Computed values

YThPaAs4 (space group I212121)
functional: r2SCAN+rVV10
theoretical E<sub>g</sub>: 0.00 eV

AgGaSiO5 (space group P1)
functional: r²SCAN
enthalpy of formation: -1.77 eV/atom

Zr<sub>5</sub>O<sub>3</sub> (space group C2)
functional: r²SCAN
volume: 15.7 A^3/atom

BaLaTiNbO<sub>6</sub> (space group P-43m)
functional: r²SCAN
total magnetic moment per atom: 0.00 μ_B/atom

CrWN<sub>2</sub> (space group Amm2)
functional: HSE
K<sub>HSE06</sub>: 297 GPa
elastic shear modulus μ at the HSE06 level: 132 GPa
HSE06 Young's modulus: 344 GPa

LuMgHf<sub>2</sub>O<sub>5</sub>N (space group P2<sub>1</sub>)
functional: r2SCANh
theoretical minimum vertical gap between the valence and conduction bands: 5.19 eV
theoretical band gap with SOC: 5.13 eV
ρ: 9.30 g/cc
formation energy ΔE<sub>cp</sub> relative to the most competing phases: 120 meV atom⁻¹

Bi2PtO5 (space group Immm), no spin
functional: r2SCAN+rVV10
ρ: 10.63 g/cc
cohesive energy E<sub>c</sub>: 4.24 eV/atom
DOS at the Fermi level: 0.276 per eV per atom

PtIrBr<sub>7</sub> (space group C222)
functional: r2SCAN+rVV10
total magnetic moment per atom: 0.00 μ_B/atom